Computed values

compound, case, functional, remark, "pre-reaction adsorption energy, negative for a bound state [eV]", reaction energy referenced to the separated reactants [eV]
F-terminated diamond(100)-(2×1) with one F per dimer atom, "etch step F(g) → F (on the site's own C), with the surface's C-C parted (the first reaction of F• near the C-C back bond of (*C)2(*CF)CF), 1.01 nm² slab cell", HSE06-D3(BJ)//r²SCAN+rVV10 with a CCSD(T) cluster correction, not checked against measurements, 0.02, 1.63